DFT results

hydrogenated amorphous silicon nitride (a-SiN:H, 20 at.% H, Si44N62H26 supercell), reaction Si-H + H2 → Si-H + H2 of one molecule with one Si-H bond, at one 1.45 Å bond picked as typical, with the attacked Si bonded to 1 H and 3 N, and the leaving H to 1 Si by r2SCAN on r2SCAN+rVV10 geometries (remark: barely checked against measurements; the glass is a bond-switching model; probably about 0.2 eV too low, to judge by coupled cluster on molecules; a higher saddle may lie on the way) => ΔE‡ (relative to the separated gas molecule and glass) 2.78 eV, activation energy E_a from the lowest-energy pre-reaction state at the bond 2.14 eV
alpha-AlF3 [R-3c], W on Al's site, in the growth that favours it most, with chemical potentials relative to the elements of 0 eV for W and -5.36 eV for Al by r2SCAN with HSE06 band edges (remark: an unsure finite-size correction; not checked against measurements) => energy of formation for net charge +3 with the electron chemical potential at the VBM -8.60 eV, energy of formation for net charge +2 with the electron chemical potential at the VBM -7.03 eV, energy of formation for net charge -2 with the electron chemical potential at the VBM 21.47 eV, energy of formation for net charge -3 with the electron chemical potential at the VBM 32.82 eV